{"compound": "Ru at the Σ9 (221)[1-10] symmetric tilt grain boundary in fcc Ir", "system": "substituting for Ir, 2.25 solute atoms per nm²", "method": "r2SCAN + Landauer transport", "remark": "this method missed its lab check on pure metals' clean boundaries; may not be converged", "specific resistance added to the clean boundary's [fΩ m²]": 0.020, "specific resistance [fΩ m²]": 0.654, "mean electron reflection probability [%]": 56.2, "Landauer conductance per area [×10¹⁵ S/m²]": 0.8588}
{"compound": "dissociation of adsorbed Si3H8 into adsorbed SiH3SiH2 and SiH3 on the Ni/Si-terminated NiSi(111) surface bearing 1.7 CH2CHCH2 per nm²", "system": "1.16 nm² cell", "method": "harmonic transition-state theory on RPBE//rev-vdW-DF2", "remark": "getting through the layer probably has a higher barrier; the saddle is mainly another motion than the bond's breaking", "log10 of the backward rate constant in s⁻¹ (300 °C, per site at unit coverages)": -5.5, "log10 of the reaction probability per collision from the gas (300 °C, if the layer doesn't block it)": -14.9}